## CaAl3Ge (P1, triclinic), neutral Vac(Al) (site 2 of 3), 25-atom cell
optB88-vdW results
density of states within about 0.4 eV of the Fermi level: 0.403 states/eV per atom

## Rh3Cu (P-6m2)
r²SCAN results
lattice constant a: 2.675 Å
lattice constant c: 8.609 Å

## Sc4STe5 (C2/m, monoclinic), (010) slab, 7.8 Å film
PET-OMAD-S (machine-learned potential) results
surface energy: 0.60 J/m²

## Ag2Te3S (Cc)
PBEsol results
shear modulus (Hill average): 18.89 GPa
Young's modulus (Hill average): 50.71 GPa
transverse speed of sound in a polycrystal: 1.607 km/s
elastic Debye temperature: 186.7 K